harmonic transition-state theory on RPBE//rev-vdW-DF2 gives the reaction SiCl2F2* → SiCl2F* + F* on Si-terminated MnP-type RhSi(011) (axes b < a < c) (remark: further bonds break past the saddle; the reactant is unbound in this method, so this means little) a log₁₀ of the forward rate constant k_f (s⁻¹) at 200 °C of 1.7, a log₁₀ of the forward rate constant k_f (s⁻¹) at 300 °C of 3.5 and a log₁₀ of the forward rate constant k_f (s⁻¹) at 400 °C of 4.8.
ωB97X-D3(BJ) gives gaseous WCl5(NH2) (name: amidopentachlorotungsten) a zero-point energy correction of 0.922 eV.
DFT-r2SCAN gives a substitutional Hf atom (Hf_Ru) in Ru in P63/mmc, no. 194 (remark: not checked against measurements) a heat of solution of Hf from bulk hafnium of -0.70 eV.
rev-vdW-DF2 predicts that B in place of one N atom 2.4 Å below the N-terminated ε-TaN(10-11) surface (remark: this method missed its lab check on pure metals) has a substitution energy (B taken from gaseous BH3 minus 3/2 H2, N returned to gaseous NH3 minus 3/2 H2) of 0.61 eV and an E_seg (vs. equivalent site 4.8 Å deep, negative when this site is preferred) of -0.39 eV.
r2SCAN-D4//ωB97X-D3(BJ) predicts that the ionizing collision of an electron with a free AlH2(OH) molecule producing AlH(OH) + H⁺ + 2e (remark: not checked against measurements) has a reaction threshold energy from thermochemistry at 0 K of 17.00 eV.
ωB97M-V//ωB97X-D3(BJ) predicts that the gas-phase reaction BFCl⁻ → BCl⁻ + F (remark: not checked against measurements) has a reaction energy for dissociation at 0 K of 6.89 eV.
HSE06 ΔSCF on r2SCAN geometries predicts that an O atom (neighbours Zn at 1.92 Å (which has 5 O), Zn at 1.93 Å (4 O), Zn at 1.95 Å (4 O), Zn at 2.06 Å (5 O)) in amorphous In-Zn oxide (In:Zn = 1:5) (defect-free, quenched sample 1) (remark: not checked against measurements; a learned potential made the glass) has an oxygen 1s core-level binding energy minus its mean value in the film without defects of -0.58 eV.
r2SCAN+rVV10 predicts that an uncharged 180° domain wall in an NbOI2-type monolayer of NbOBr2 (at +2% strain along the metal-oxygen chain axis with the other axis held, started between two pairs of chains, two walls per 2 cells) (remark: not checked against measurements; the wall may be at a saddle, and functionals differ widely) has a DW energy E_DW (negative if the striped state is preferred) of 0.44 meV/Å and a maximum polar displacement between domain walls normalized to the single-domain value of 0.99.
a collision-limit estimate on ωB97M-V//PBE0-D3(BJ) predicts that the gas-phase reaction B(NMe2)2(OiPr) → B(NMe2)(OiPr) + NMe2 (remark: not checked against measurements) has a log10(k∞,max/s⁻¹) at 200 °C of -29.8, a log10(k∞,max/s⁻¹) at 300 °C of -20.9 and a log10(k∞,max/s⁻¹) at 400 °C of -14.8.
transition-state theory on rev-vdW-DF2//r2SCAN+rVV10 predicts that (cyclopentadienyl)tris(dimethylamido)hafnium adsorbed on a full inhibitor layer of acetic acid (bound by AcOH → C2H3O2* + ½ H2; 6.7 per nm²) on bare Cu(111) slab (surface cell area 1.48 nm², p = 10 Pa) (remark: not checked against measurements; with estimated vibrations) has a log₁₀ of the equilibrium fractional surface coverage of the undissociated molecule at 250 °C, reactions excluded of -11.3.
LAK on r2SCAN geometries predicts that an In atom (bonded to 6 O; to 5 O without the defect; 4.00 Å from the defect) at an O vacancy holding one H (charge +1; as H on metal; the missing O was bonded to 3 Ga; nearest metals Ga at 2.0 Å, Ga at 2.2 Å, Ga at 2.7 Å, Ga at 3.0 Å and Ga at 3.3 Å) in amorphous indium gallium oxide with an atomic In:Ga ratio of 1:5 (remark: such values missed their lab check, which had only other elements; a learned potential made the glass; includes a lasting rearrangement of the glass) has a ¹¹⁵In quadrupole coupling C_Q (eQV_zz/h) of 211 MHz.
DFT-r2SCAN gives near-interface H interstitial in Si4O5N2/Si(001) (0.9 Å deep in the Si from interface 1, bonds to 1 N at charge +1 vs. 1 Si at charge -1) (remark: one site in one model; a lower state of another sort isn't counted; its depth differs with its charge; the same calculation in HSE06 missed its lab check) an effective Hubbard correlation energy U of the defect at charge 0 of -1.18 eV.
r2SCAN+rVV10 predicts that ZrO2 with niobium on 12.5% of its cation sites and charge-compensating vacancies on 3.12% of its cation sites, in the polar orthorhombic Pca2_1 phase (zero external stress, random alloy modelled by one Zr27Nb4O64 SQS) has a mean Z* of Nb of 6.17 e, a mean Z* of Zr of 5.41 e and a mean Z* of O of -2.67 e.
HSE06 (partly with r2SCAN force constants) + T-matrix and Boltzmann transport gives Fe on the Zn site (Fe_Zn) in wurtzite ZnO (1 × 10^20 defects per cm^3, each with charge +1 and 5 unpaired electrons, no scattering by free carriers, mean over crystal directions) (remark: the same calculation in r2SCAN missed its lab check on dopants that give free carriers; the defect's scattering is probably a little low; leaves out scattering by the defect's spin or reorientation) a lattice thermal conductivity (LTC) at T = 200 K of 83.9 W/m-K, a lattice thermal conductivity (LTC) at T = 400 K of 35.0 W/m-K and a lattice thermal conductivity (LTC) at T = 600 K of 21.1 W/m-K.
ωB97X-D3(BJ) gives the initial complex formed by GaF3 and SiH4 en route to Ga(SiH3)F2 and HF via gas-phase silylation (singlet spin state) a H–F separation for the bond created by the reaction of 2.71 Å and a Mayer bond order for the hydrogen–fluorine bond established in the course of the reaction of 0.00.
r2SCAN+rVV10 predicts that the reaction O-Mo(NtBu)2(NMe2)* + H2O → O-Mo(NtBu)(NHtBu)(NMe2)(OH)* (addition across a double bond; following O-H* + Mo(NtBu)2(NMe2)2 → O-Mo(NtBu)2(NMe2)* + HNMe2; the grafted Mo is bonded to one O of the surface) on α-cristobalite SiO2(101) with 4.9 single silanols per nm² (1.63 nm² cell) has a H-N bond length of the newly formed bond in the product of 1.01 Å and a Mo-O bond length of the newly formed bond in the product of 2.00 Å.
DFT-r2SCAN gives an In atom (bonded to 5 O; 2.33 Å from the defect) at an O vacancy holding one H (charge +1; as H on metal; the missing O was bonded to 3 In; nearest metals In at 2.0 Å, In at 2.1 Å, In at 2.3 Å, Zn at 3.1 Å and In at 3.1 Å) in InGaZnO4 in the amorphous phase (remark: not checked against measurements; a learned potential made the glass; without the cell's charged background, about 0.2 eV higher per unit of positive charge; with the core hole its sign may differ) an In 1s binding energy shift without final-state effects, relative to the In average in the defect-free film of 0.03 eV and an In 1s binding energy shift in the initial-state approximation, relative to the same atom without the defect of 0.57 eV.
DFT-PBEsol gives a single Ir adatom at a B step (with a triangular microfacet), with Ti in every second site of its edge, of Ir(111) (remark: the adatom is metastable, as it's lower once it enters or rearranges the surface; the added element's arrangement is assumed) a relative energy of the lower-edge step site (terrace = 0) of -1.187 eV.
ωB97X-D3(BJ) gives gaseous ZrCl4⁻ (doublet, anion of: zirconium tetrachloride) a zero-point energy correction of 0.112 eV, an ω_min (harmonic) of 56 cm^-1 and a highest harmonic frequency ω_max of 357 cm^-1.
scalar-relativistic Hartree-Fock gives the isolated neutral Li–Pb diatomic system (lowest state found, referenced to the free atoms) (remark: not checked against measurements; lacks spin-orbit coupling, which matters here) a two-body interaction energy at 0.7 Å separation of 160.5 eV, a two-body interaction energy at 0.8 Å separation of 102.6 eV, a two-body interaction energy at 0.9 Å separation of 66.30 eV, a two-body interaction energy at 1 Å separation of 43.72 eV, a two-body interaction energy at 1.1 Å separation of 29.57 eV and a two-body interaction energy at 1.2 Å separation of 20.45 eV.
optB88-vdW//rev-vdW-DF2 predicts that CH3CHC on N/Ti-terminated TiN(100) (remark: the same calculation in rev-vdW-DF2 missed its lab check) has a formation energy relative to CH4(g) and H2(g) of 3.71 eV.
PBE0-D3(BJ)//ωB97X-D3(BJ) predicts that the gas-phase dissociative ionization e⁻ + SnH2(OMe) → SnH(OMe) + H⁺ + 2 e⁻ (remark: not checked against measurements) has a reaction threshold energy from thermochemistry at 0 K of 15.12 eV.
r2SCAN+rVV10 predicts that an m-HfO2 (-101) slab in vacuum (P21/c, 12 cation layers) (bare surfaces) (remark: not checked against measurements) has a distance between cation planes 1 and 2, counting inward from the surface (average of top and bottom faces) of 1.792 Å, a distance between cation planes 2 and 3, counting inward from the surface (average of top and bottom faces) of 1.954 Å, a distance between cation planes 3 and 4, counting inward from the surface (average of top and bottom faces) of 1.987 Å, a distance between cation planes 4 and 5, counting inward from the surface (average of top and bottom faces) of 1.958 Å, a distance between cation planes 5 and 6, counting inward from the surface (average of top and bottom faces) of 1.967 Å and a distance between cation planes 6 and 7, counting inward from the surface (average of top and bottom faces) of 1.971 Å.
ωB97M-V//ωB97X-D3(BJ) predicts that the gas-phase dissociative ionization e⁻ + ZnMe(NSi2H6) → Zn(NSi2H6) + CH3⁺ + 2 e⁻ (remark: not checked against measurements) has a reaction threshold energy from thermochemistry at 0 K of 13.02 eV.
LC-ωPBE-D3(BJ)/SMD//B3LYP-D4 predicts that the aqueous cleavage of the Si-N bond of Si(NH2)(OH)2-NH2 (a cluster model of silicon nitride) by acid hydrolysis with H3O⁺ (3 further explicit waters, etchant at 1 mol/L, associative path) (remark: this method missed its lab check; ωB97M-V's Si-N barriers are far below those from measured etch rates) has a maximum Gibbs energy rise from the reactants or any minimum to a later transition state at 25 °C of 35.9 kJ/mol and a log10 of the Eyring rate constant per bond (s⁻¹) at 25 °C and 1 M etchant of 6.5.
r2SCAN-D4/SMD//B3LYP-D4 with no outer waters gives the aqueous conversion of [Cu(C3H2O4)(OH)]²⁻ (T-shaped, singlet, ligand bound by 2 carboxyl O) to [Cu(C3H2O4)(OH)]²⁻ (linear, singlet, ligand bound by 1 carboxyl O) (ligand, in any protonation state: malonate) (remark: not checked against measurements) a standard Gibbs energy difference (products − reactants) at 25 °C of -7.9 kJ/mol.
binary-encounter-Bethe (BEB) theory on Hartree-Fock orbitals with an ωB97M-V threshold gives gaseous Ge(OEt)2 (name: diethoxogermanium) (remark: not checked against measurements) a maximum total electron ionization cross section σ_max of 16.6 Å² and an electron energy at the ionization cross section maximum of 79 eV.
DFT-r2SCAN gives vacancy-compensated Mg-doped Pca2₁ HfO2, Mg on 3.12% of cation sites and vacancies on 1.56% of O sites ((111) film, 0% biaxial strain, Hf31MgO63 SQS cell, single domain, axis 1 = long axis, axis 3 ∥ P (fluorite reference)) (remark: not checked against measurements) an elastic constant C44 of 90 GPa, an elastic constant C55 of 83 GPa and an elastic constant C66 of 124 GPa.
DD-r2SCAN gives a vacancy of O in HfZrO4 in Pc (an ordered alloy, in its lowest form at each charge) (remark: not checked against measurements) a P_min (q = 0), lowest principal value of the elastic dipole tensor P_ij (P > 0 for expansion) of -4.6 eV, a middle principal value of the elastic dipole tensor P_ij at q = 0 (positive = expands the crystal) of -2.5 eV and a largest eigenvalue of the defect force-dipole tensor at charge 0 (positive when the defect expands the lattice) of -0.5 eV.
DFT (LDA) predicts that wurtzite Al0.75Sc0.25N doped with 8.33% La on the cation sites ((0001) thin film under +3% biaxial strain, one quasirandom Al32Sc12La4N48 supercell) (remark: not checked against measurements) has a longitudinal acoustic velocity along c (open circuit) of 7.85 km s⁻¹.
RPBE//rev-vdW-DF2 predicts that CO2* → CO* + O* on Al/Rh-terminated RhAl(110) has an E_TS relative to the gas-phase reactant of 0.69 eV.
DFT-r2SCAN gives an unsupported (0001) film with a thickness of 3.98 nm, made of MoP in P-6m2, no. 187 (25 atomic layers thick, Mo-terminated top and bottom, current in the [1-100] direction at 300 K) (remark: not checked against measurements) a ballistic conductance per unit width G/W of 29.1 G₀/nm, a ballistic conductance per unit area of 0.567 ×10¹⁵ S/m², a ballistic conductance per area normalized to the bulk value of 0.955 and a σ/σ_bulk (same constant τ) of 0.732.